Calculated properties

amorphous phase of In-Ga-Zn-O with 3:1:2 cation stoichiometry, Ga atom (bonded to 4 O; 3.77 Å from the defect) at interstitial H (charge -1; as H on metal; nearest metals Zn at 1.6 Å, Zn at 1.8 Å, Zn at 3.0 Å, Zn at 3.6 Å and Ga at 3.7 Å) / DFT (r2SCAN) (remark: not checked against measurements; a learned potential made the glass; usually not the lowest form at this charge; includes a lasting rearrangement of the glass; without the cell's charged background, about 0.2 eV higher per unit of positive charge; with the core hole its sign may differ) / initial-state contribution to the Ga 1s binding energy shift from the average over Ga atoms in the defect-free film -0.13 eV / initial-state ΔBE(Ga 1s) vs. the same atom without the defect 0.06 eV
Al_Ge in free-standing puckered monolayer GeS / hybrid DFT (HSE06) (remark: a lower bound, as the guest's own compounds aren't counted; not checked against measurements) / formation energy of the neutral defect under Ge-rich conditions, with μ_Al referenced to fcc Al -0.72 eV / formation energy of the neutral defect under S-rich conditions, with μ_Al referenced to fcc Al -1.17 eV
carbon interstitial near the interface of nitrided SiO2 on polar 4H-SiC surfaces, 5.6 Å into the amorphous SiO2 from interface 1, the Si face, (0001), of 4H-SiC against nitrided SiO2, bonded to 1 O + 1 Si at charge +2, bonded to 1 O + 2 Si at charge -1 / hybrid DFT (HSE06) (remark: one site in one model; one charge is only metastable; includes a wider rearrangement of the stack; not converged with the cell's size; this method missed its lab check; includes rebonding) / E_opt(+2 → +1) above E_V of 4H-SiC 2.78 eV / reorganization energy in the final charge state, q = +2 → +1 3.19 eV / mass-weighted displacement ΔQ between charge states +2 and +1 11.3 amu^½ Å
clean W(110) surface, surface W atom (bonded to 10 W, and to I of the adsorbate; level with the adsorbate-free surface's top heavy atom; one of 2 alike) beside intact adsorbed EtI, adsorbate coverage of 0.88 per nm² / r2SCAN ΔSCF on r2SCAN+rVV10 geometries (remark: its lab check passed, but had no case like this; at best metastable, as a reacted form is lower) / BE(W 4f7/2) relative to the Fermi edge with single-line experimental calibration 31.19 eV / W 4f7/2 chemical shift referenced to the substrate's own W 4f7/2 line -0.20 eV / W 4f7/2 core-level shift excluding final-state screening, relative to the same line of the substrate -0.04 eV / core-hole screening contribution to the W 4f7/2 BE shift relative to the substrate signal -0.16 eV
clean monoclinic HfO2(-111) surface, F atom (bonded to C; one of 5 alike) of intact adsorbed hexafluoroacetylacetone (enol), adsorbate coverage of 0.76 per nm² / HSE06 ΔSCF on r2SCAN+rVV10 geometries (remark: not checked against measurements; at best metastable, as a reacted form is lower) / core-level F 1s binding-energy shift relative to F bonded to C in gaseous Hhfac, a mean over 5 such atoms -1.10 eV
Ge-centred dangling bond with Si₂Ge back-bonds near the SiO2/Si0.25Ge0.75(001) interface with Si0.25Ge0.75 at its own relaxed lattice constant, 0.9 Å into the Si0.25Ge0.75 from interface 1, total charge 0, reaction: Ge-H → H in one of that atom's back bonds / HISS (remark: one path at one site in one model; the same calculation in HSE06 missed its lab check) / activation barrier in the forward direction 1.80 eV
B-for-Si substitution at the Σ9 (221)[1-10] STGB of fluorite-structured CoSi2, with 0.79 solute atoms per square nanometre / DFT (PBEsol) (remark: not checked against measurements) / segregation energy at the most favorable site relative to the corresponding bulk CoSi2 site, negative if segregating -1.19 eV
molecule of O2 occupying an interstice in an amorphous oxide of Ga and Zn in the atomic ratio 2:1, at a void-edge site hosting molecular O2 (S = 1) at q = 0, neither O coordinated to a metal / HSE06 (relaxed in HSE06) (remark: a learned potential made the glass; not checked against measurements, and a related check on crystals missed; one site in one model) / effective Hubbard correlation energy U of the defect -0.51 eV
hydroxylated monoclinic ZrO2(-111), with 4.5 bridging OH per nm², surface Zr atom (bonded to 6 O, and to O of the adsorbate; 1.2 Å below the adsorbate-free surface's top heavy atom) beside intact adsorbed Hf(MeCp)2Me(OMe), coverage 0.75 per nm² / r2SCAN+rVV10 / smallest bonded Zr–O distance 2.12 Å / longest Zr–O bond length 2.22 Å / zirconium–oxygen bond distance to the adsorbate 2.24 Å
CoAl intermetallic (Pm-3m), [100] tensile test at a constant confining pressure of 4 GPa, other stresses relaxed, stress and strain measured from the hydrostatically compressed state / DFT (r2SCAN) (remark: run without spin, though a magnetic state lies lower at the highest stress) / true tensile stress at 1% strain 2.81 GPa / true tensile stress at 2.5% strain 6.20 GPa / true tensile stress at 5% strain 10.7 GPa / true tensile stress at 7.5% strain 14.1 GPa / true tensile stress at 10% strain 16.9 GPa / true tensile stress at 12.5% strain 19.3 GPa
a bilayer of ZrSSe (Se-Zr-S from the bottom) on GaSe sliding from AbbA BcA to AbbA CaB stacking, sites lettered from the bottom, anions in capitals, strained to a common lattice / rev-vdW-DF2 (remark: not checked against measurements) / lattice constant a 3.748 Å / electrostatic potential step change (top − bottom, in vacuum) 119.0 mV / switchable out-of-plane polarization P_2D (half the absolute change in dipole per area) 0.527 pC/m
aqueous conversion of [Hf(C4H6NO4)(OH)3(H2O)2] (octahedral, singlet, ligand bound by 1 carboxyl O, protonated at amine N) to [Hf(C4H5NO4)(OH)2(H2O)] (octahedral, singlet, ligand bound by 1 amine N and 2 carboxyl O), balanced by liquid water; ligand, in any protonation state: L-aspartate / ωB97M-V/SMD//B3LYP-D4 with 12 explicit outer waters and a learned potential's vibrations (remark: not checked against measurements; unsure by about 10 kJ/mol) / standard Gibbs energy change (ΔG°, 25 °C) 27.0 kJ/mol
the reaction AlH(CH3)2* → Al(CH3)2* + H* on Al-terminated Al3Ti(110) precovered with 6.4 I per nm², 1.4 nm² cell / RPBE//rev-vdW-DF2 (remark: the layer has a lower arrangement that the search missed; the barrier may be far too high, as the path may not begin at the reactant's lowest pose; counts from the reactant's rearranged layer; the top may be too high, as its layer is in a higher form than the reactant's; any barrier to entering the layer is left out) / apparent activation barrier, referenced to the gas-phase reactant 0.55 eV
a single Na adatom on Ag(111) / r2SCAN+rVV10 (remark: this method missed its lab check on barriers) / adatom migration barrier for hopping in the most favorable direction 0.012 eV
Al(CH3CH(CH2)CH3)(dmap) adsorbed on Al-terminated Ni2Al3(10-11), dmap: 1-dimethylamino-2-propoxide / optB88-vdW//rev-vdW-DF2 (remark: the same calculation in rev-vdW-DF2 missed its lab check) / E_f [Al(s)/CH4(g)/H2O(g)/NH3(g)/H2(g) references] 3.35 eV
0.25 ML O(fcc)/Ir(111)-(2×2), surface Ir atom (bonded to 9 Ir, and to N of the adsorbate; 1.2 Å below the adsorbate-free surface's top heavy atom) beside intact adsorbed NH, adsorbate coverage of 0.98 per nm² / PBEsol ΔSCF on r2SCAN+rVV10 geometries / BE(Ir 4f7/2) relative to the Fermi edge with single-line experimental calibration 60.51 eV / Ir 4f7/2 chemical shift referenced to the substrate's own Ir 4f7/2 line -0.30 eV
Mg-doped wurtzite ZnS with Mg on 50% of cation sites, cell and ions relaxed to zero stress, single Zn24Mg24S48 SQS cell / r2SCAN+rVV10 / effective CN of Zn 4.0 / d_mean(Zn), bond length 2.343 Å / effective CN of Mg 4.0 / d_mean(Mg), bond length 2.431 Å / effective CN of S 4.0 / d_mean(S), bond length 2.383 Å
aqueous AlCl2(H2O)-PH2 + H3PO4 reaction (Al–P cleavage, AlP cluster model), with 3 extra explicit water molecules and 1 M etchant, route where the new group first attaches to the metal / r2SCAN-D4/SMD//B3LYP-D4 (remark: this method missed its lab check; includes the metal's uptake of water; the metal may hold too few waters) / free energy of the product complex with respect to the isolated reactants at 25 °C -114.6 kJ/mol
β-Si3N4(0001) with 6.0 NH2/nm² and 6.0 NH/nm², band of the skeletal bend at CH bonded to two C and Ru (mixed with the antisymmetric Ru-C stretch of CH bonded to two C and Ru; the lower in wavenumber of 2 such; 2 modes per cell) at the reacting site after the step N-H* + RuCp2 → N-Ru(C5H5)* + CpH, lateral cell size 1.5 nm² / HSE06-D3(BJ) (remark: not checked against measurements; the product may have lower forms) / surface-normal component of the infrared intensity per cell 0.5 km/mol
hydroxylated hexagonal La2O3(0001) surface with 10.0 OH/nm², reaction O-Zr(NMe2)3* + H2O → O-Zr(NMe2)2(OH)* + HNMe2 (co-reactant's ligand exchange; following O-H* + Zr(NMe2)4 → O-Zr(NMe2)3* + HNMe2; the grafted Zr is bonded to one O and two OH of the surface), 1.20 nm² slab cell / ωB97M-V//r2SCAN+rVV10 (remark: r2SCAN+rVV10 missed its lab check on barriers; a higher saddle may lie on the way; the saddle covers only a later part of the step) / E_a from the start of the path 0.42 eV / apparent barrier referenced to separated reactants -0.79 eV / overall activation energy, largest rise from any state to a later one, with desorption included 0.54 eV
interfacial N dangling bond backed by two Al and one Ga, with F added, in Si3N4 on the polar faces of Al0.25Ga0.75N, 1.0 Å deep in Al0.25Ga0.75N, interface 2, N-face (000-1) Al0.25Ga0.75N/Si3N4 / HISS (remark: one site in one model; the site was built around H, so may be tight; a lower structure may be missing; the passivant doesn't stay bonded at the defect; the defect moves or rebonds away from this site; its depth differs with its charge; not checked against measurements) / E_bind of F (isolated-atom reference, positive = stable against loss of the atom), same charge -1 with and without the atom 2.88 eV / BE w.r.t. free F atom (positive = bound, midgap E_F in Al0.25Ga0.75N) 2.88 eV / energy released on binding a free F atom with the Fermi level at the bottom of the Al0.25Ga0.75N conduction band 4.97 eV
titanium aluminum nitride (Ti2AlN) (P6_3/mmc), K substituting for Al (KAl) / RPBE on r2SCAN geometries (remark: not checked against measurements) / K impurity formation energy, referenced to bulk K and bulk Al 5.51 eV
gas-phase addition reaction between MoO2(acac)2 and SiH4 that gives Mo(SiH3O)(acac)2(OH), acac: acetylacetonate / PBE0-D3(BJ)//ωB97X-D3(BJ) (remark: not checked against measurements) / enthalpy change from reactants to products at 298 K -131.9 kJ/mol
the gas-phase ligand exchange Pt(CH2CHCH2)2 + BH3 → PtH(CH2CHCH2) + BH2CH2CHCH2 / ωB97M-V//ωB97X-D3(BJ) / Eckart-barrier tunneling enhancement factor at the highest saddle point at 100 °C 1 / Eckart-barrier tunneling enhancement factor at the highest saddle point at 200 °C 1 / Eckart-barrier tunneling enhancement factor at the highest saddle point at 300 °C 1 / Eckart-barrier tunneling enhancement factor at the highest saddle point at 400 °C 1